{"compound": "trigonal Cs2HoLuS4", "space_group": "P-3m1", "method": "HSE06", "remark": "4f levels left out", "calculated band gap [eV]": 3.04}
{"compound": "Y4CuIn", "space_group": "C2/c", "method": "r2SCAN", "magnetization [T]": 0.037, "P(E_F) [%]": 26}
{"compound": "monoclinic Ca3Zn4Ge2", "space_group": "C2/m", "method": "r2SCAN", "shear modulus of elasticity [GPa]": 38.7, "tensile modulus [GPa]": 92.9, "Poisson's ratio": 0.20, "density [g/cm3]": 4.56, "K [GPa]": 45.6, "universal anisotropy index A^U": 1.4}
{"compound": "Y3CuGe3", "space_group": "C2/m", "method": "r2SCAN", "imaginary dielectric function ε_2 (interband only) at 0.5 eV": 70, "imaginary dielectric function ε_2 (interband only) at 0.75 eV": 44, "imaginary dielectric function ε_2 (interband only) at 1 eV": 23, "imaginary dielectric function ε_2 (interband only) at 1.25 eV": 16, "imaginary dielectric function ε_2 (interband only) at 1.5 eV": 12, "imaginary dielectric function ε_2 (interband only) at 2 eV": 17}
{"compound": "orthorhombic Ta3GaN", "space_group": "Cmcm", "method": "r2SCAN", "V_zz(Ga) [×10²¹ V/m²]": -3.29, "η of the EFG at Ga": 0.36, "magnitude of the Ga quadrupole coupling constant [MHz]": 13.6, "frequency of the uppermost Ga NQR line [MHz]": 6.95, "V_zz(N) [×10²¹ V/m²]": -2.05, "η of the EFG at N": 0.77}
{"compound": "Ba2CuZnSn2", "space_group": "P-6m2", "method": "r2SCAN", "DOS at E_F [per eV per atom]": 0.37}
{"compound": "orthorhombic NdCoGe2", "space_group": "Cmcm", "method": "r2SCAN", "V_zz(Co) [×10²¹ V/m²]": -1.22, "η of the EFG at Co": 0.62, "magnitude of the Co quadrupole coupling constant [MHz]": 12.4, "frequency of the uppermost Co NQR line [MHz]": 2.54}
{"compound": "triclinic C15H7FO2", "space_group": "P-1", "method": "r2SCAN+rVV10", "a-axis hole effective mass [m_0]": 4.3, "effective mass of holes at 6° to the c-axis [m_0]": 24}
{"compound": "orthorhombic Ca3Ag2Au2", "space_group": "Cmmm", "method": "r2SCAN", "electronic density of states N(E_F) with SO coupling [per eV per atom]": 0.44}
{"compound": "monoclinic BiGaCr2S6", "space_group": "P2_1/m", "method": "r2SCAN", "Bi 6s orbital occupancy per atom": 1.9, "VBM-referenced center of mass of the occupied Bi 6s partial DOS [eV]": -10.36, "Bi 6p orbital occupancy per atom": 2.2, "Ga 4s orbital occupancy per atom": 1.0, "VBM-referenced center of mass of the occupied Ga 4s partial DOS [eV]": -7.80, "Ga 4p orbital occupancy per atom": 1.7}
{"compound": "Cs3Ir2H9", "space_group": "P63/mmc", "method": "r2SCAN", "average QTAIM atomic volume of Cs [Å³]": 39.3, "average QTAIM atomic volume of Ir [Å³]": 21.4, "average QTAIM atomic volume of H [Å³]": 9.7}
{"compound": "Gd3(BO3)2F3", "space_group": "C2/c", "method": "r2SCAN", "bulk modulus K [GPa]": 137}
{"compound": "tetragonal Tl4USe5", "space_group": "I4/m", "method": "r2SCAN+rVV10", "Bader partial charge averaged over Tl sites [e]": 0.55, "Bader partial charge averaged over U sites [e]": 1.96, "Bader partial charge averaged over Se sites [e]": -0.83}
{"compound": "monoclinic BaPb2SnBr8", "space_group": "P2/m", "method": "HSE06", "calculated band gap [eV]": 2.88}
{"compound": "monoclinic Ti2Pd5", "space_group": "C2/c", "method": "r2SCAN", "volume-normalized absorption cross section of a small nanosphere in water (400–700 nm) [μm²/μm³]": 10, "volume-normalized absorption cross section of a small nanosphere in water (700–1350 nm) [μm²/μm³]": 4.5}
{"compound": "Zr4InGe7", "space_group": "I-4m2", "method": "r2SCAN", "color coordinate L*": 80, "redness (a*)": -1, "b* value": 0.00, "chroma (C*_ab)": 1}
{"compound": "tetragonal ordered Ta0.6Nb0.4", "space_group": "I4/mmm", "method": "r2SCAN", "calculated band gap [eV]": 0.00}
{"compound": "cubic CuCo5Te8", "space_group": "F-43m", "method": "r2SCAN", "electronic density of states N(E_F) with SO coupling [per eV per atom]": 0.27}
{"compound": "monoclinic LiAcUO5", "space_group": "C2/c", "method": "r2SCAN shifted to the HSE06 gap", "direct absorption onset at α = 1 μm⁻¹ [eV]": 4.26, "calculated absorption threshold measured from the band-gap energy [eV]": 0.48, "direct absorption onset at α = 10 μm⁻¹ [eV]": 4.90, "589 nm absorption coefficient due to k-conserving transitions [per μm]": 0.00, "ideal solar cell efficiency η (thickness L = 0.5 μm, direct absorption) [%]": 0.0}
{"compound": "orthorhombic Mg8Pd2Pt", "space_group": "Immm", "method": "r2SCAN", "real permittivity ε′ at 633 nm": -13, "imaginary part of the dielectric constant at a wavelength of 633 nm": 7.4}
{"compound": "orthorhombic NH4CdCl3", "space_group": "Pnma", "method": "r2SCAN+rVV10", "average electron effective mass [m_0]": 0.43}
{"compound": "tetragonal Ti5PtZn4", "space_group": "P4/mmm", "method": "r2SCAN", "C11 [GPa]": 143, "C12 [GPa]": 130, "C13 [GPa]": 117, "C33 [GPa]": 157, "C44 [GPa]": 89.7, "C66 [GPa]": 98.7}
{"compound": "C18H10N4O4Zn", "space_group": "P-1", "method": "r2SCAN+rVV10", "C11 [GPa]": 29.1, "C12 [GPa]": 13.7, "C13 [GPa]": 18.0, "C22 [GPa]": 55.6, "C23 [GPa]": 13.2, "C33 [GPa]": 46.2}
{"compound": "CsSrNpCl6", "space_group": "P-31c", "method": "r2SCAN+rVV10 shifted to the HSE06 gap", "refractive index extrapolated to infinite wavelength": 1.59, "optical permittivity ε_opt": 2.53, "real part of the complex refractive index at 589 nm": 1.61, "optical anisotropy Δn in the long-wavelength limit": 0.027, "birefringence at a wavelength of 589 nm": 0.031, "V-number": 44}
{"compound": "orthorhombic LaNiGa", "space_group": "Pnma", "method": "r2SCAN", "DOS at E_F [per eV per atom]": 0.62}
{"compound": "monoclinic Ce2HfZrN4", "space_group": "P2/m", "method": "r2SCAN", "electronic density of states N(E_F) with SO coupling [per eV per atom]": 0.51}
{"compound": "CaRu2GeN", "space_group": "Cmcm", "method": "r2SCAN", "ΔH_f [eV/atom]": -0.54}
{"compound": "trigonal Cs3PbCo2F9", "space_group": "P-3m1", "method": "r2SCAN+U", "ΔH_f [eV/atom]": -2.67}
{"compound": "orthorhombic Ca3Rh2As3", "space_group": "Cmcm", "method": "r2SCAN", "ρλ along the worst axis [×10⁻¹⁶ Ω m²]": 38.3}
{"compound": "tetragonal La2RuIn8", "space_group": "P4/mmm", "method": "r2SCAN", "color coordinate L*": 83, "redness (a*)": 0.00, "b* value": 2, "chroma (C*_ab)": 2}
{"compound": "tetragonal La2Pd4Sn3Ge", "space_group": "P-4m2", "method": "r2SCAN", "Bader partial charge averaged over La sites [e]": 1.60, "Bader partial charge averaged over Pd sites [e]": -0.87, "Bader partial charge averaged over Sn sites [e]": 0.15, "Bader partial charge averaged over Ge sites [e]": -0.16}
{"compound": "rhombohedral NiMn15O32", "space_group": "R-3m", "method": "r2SCAN+U", "V_zz(Ni) [×10²¹ V/m²]": 2.08, "η of the EFG at Ni": 0.00, "magnitude of the Ni quadrupole coupling constant [MHz]": 8.15, "frequency of the uppermost Ni NQR line [MHz]": 4.08}